The (0001) face of LiLu$_2$CuSe$_4$ (space group R3m) (differently terminated) was studied in r2SCAN+rVV10 (remark: may be polar), where its surface energy σ equals 0.83 J m-2.